Simulation summary

| Formula | Symmetry | Method | Computed E_gap [eV] |
|---|---|---|---|
| CsCmSe2 | R-3m | r2SCAN+rVV10 | 2.10 |
| orthorhombic sodium amide | - | hybrid DFT (HSE06) | 3.32 |
| Ce2At3Br3 | P-6 | hybrid DFT (HSE06) | 3.24 |
| AgBiPtTe3 | Pnma | hybrid DFT (HSE06) | 0.00 |
| ordered Cs0.5Rb0.5InPb | P4mm | DFT (r2SCAN) | 0.00 |
| Li4U3NpS8 | R-3m | hybrid DFT (HSE06) | 0.00 |
| TlPuVO6 | C2 | DFT (r2SCAN) | 1.44 |
| Ca2YSbO6 | R3 | DFT (r2SCAN) | 4.60 |
| MgAg6Al3 | P2_1/m | DFT (r2SCAN) | 0.00 |
| Gd2YN3 | P-3m1 | hybrid DFT (HSE06) | 0.32 |
| Rb3Ce2InSe6 | C2/m | hybrid DFT (HSE06) | 2.29 |
| C26H38Ge2N4 | P-1 | hybrid DFT (HSE06) | 3.07 |